Calculated properties

Q: What does r2SCAN meta-GGA give for RbNaPuO₃ (space group P2₁/m)?
A: The formation enthalpy is -2.50 eV/atom.

Task: estimate the r2SCAN meta-GGA result for BiCu₇O₁₂ (space group Im3̄).
Answer: formation enthalpy -0.69 eV/atom

Task: estimate the r2SCAN meta-GGA result for AgScSe₂ (space group Cm).
Answer: formation enthalpy -1.23 eV/atom

Task: estimate the r2SCAN meta-GGA result for MnRhTiTe₄ (space group P1).
Answer: formation enthalpy -0.58 eV/atom

Task: estimate the r2SCAN meta-GGA result for V₆FeSn (space group Pm3̄).
Answer: formation enthalpy -0.03 eV/atom

Q: What does r2SCAN meta-GGA give for Fe₃Ni₈ (space group C2/m)?
A: The formation enthalpy is -0.10 eV/atom.

Q: What does r2SCAN meta-GGA give for BeAl₂B₂₈ (space group P1)?
A: The formation enthalpy is -0.06 eV/atom.

Task: estimate the r2SCAN+U result for TlBaUBr6 (space group P-31c).
Answer: formation enthalpy -1.83 eV/atom

Q: What does r2SCAN meta-GGA give for Zr₆Zn₂In (space group Immm)?
A: The formation enthalpy is -0.18 eV/atom.

Task: estimate the r2SCAN meta-GGA result for ScCu5 (space group F-43m).
Answer: formation enthalpy -0.17 eV/atom

Task: estimate the r2SCAN meta-GGA result for MgAlCm₃S₇ (space group P6₃).
Answer: formation enthalpy -1.97 eV/atom

Q: What does r2SCAN+U give for Ba2La3Cr3Ti2O15 (space group Cmmm)?
A: The formation enthalpy is -3.26 eV/atom.

Task: estimate the r2SCAN meta-GGA result for Np2PH2Se (space group P-3m1).
Answer: formation enthalpy -1.23 eV/atom

Q: What does r2SCAN meta-GGA give for Sc₆RhAs₂ (space group P6̄2m)?
A: The formation enthalpy is -0.97 eV/atom.

Q: What does r2SCAN meta-GGA give for B2 NiZn?
A: The formation enthalpy is -0.24 eV/atom.

Task: estimate the r2SCAN meta-GGA result for LaSc₃Al₄ (space group Pmma).
Answer: formation enthalpy -0.40 eV/atom

Q: What does r2SCAN meta-GGA give for U₃Np₂P₂ (space group C2/m)?
A: The formation enthalpy is -0.65 eV/atom.

Q: What does r2SCAN+rVV10 give for FrGdPo₂ (space group R3̄m)?
A: The formation enthalpy is -1.34 eV/atom.

Task: estimate the r2SCAN meta-GGA result for Ag₄Zn₂Sn (space group I4/mmm).
Answer: formation enthalpy 0.09 eV/atom

Q: What does r2SCAN meta-GGA give for Ni₃Cu₂Zn₃ (space group Immm)?
A: The formation enthalpy is -0.16 eV/atom.

Q: What does r2SCAN+rVV10 give for Ba2PdCuBi2 (space group P-6m2)?
A: The formation enthalpy is -0.77 eV/atom.

Q: What does r2SCAN+rVV10 give for Sr₂NpTe₄ (space group Pbam)?
A: The formation enthalpy is -1.56 eV/atom.

Task: estimate the r2SCAN meta-GGA result for Pd₇AuP₂ (space group I4/mmm).
Answer: formation enthalpy -0.39 eV/atom

Task: estimate the r2SCAN meta-GGA result for Ca₃Au₅Zn₆ (space group Pmmn).
Answer: formation enthalpy -0.55 eV/atom

Task: estimate the r2SCAN meta-GGA result for ZnInCrS4 (space group Imma).
Answer: formation enthalpy -0.92 eV/atom

Task: estimate the r2SCAN+rVV10 result for Ti₄SnTe₈ (space group R3̄m).
Answer: formation enthalpy -0.70 eV/atom

Q: What does r2SCAN meta-GGA give for Na₂CaPuF₈ (space group I4̄m2)?
A: The formation enthalpy is -3.73 eV/atom.

Task: estimate the r2SCAN+rVV10 result for Ba₂AuP₃ (space group P2₁/c).
Answer: formation enthalpy -1.03 eV/atom

Q: What does r2SCAN+rVV10 give for C₆H₁₆F₆N₂OTi (space group P1̄)?
A: The formation enthalpy is -1.01 eV/atom.

Q: What does r2SCAN meta-GGA give for EuPuF₆ (space group Fm3̄m)?
A: The formation enthalpy is -4.00 eV/atom.

Q: What does r2SCAN meta-GGA give for HfAuZn₃ (space group Pnma)?
A: The formation enthalpy is -0.23 eV/atom.

Task: estimate the r2SCAN+U result for CaCoSnO₄ (space group Imma).
Answer: formation enthalpy -2.14 eV/atom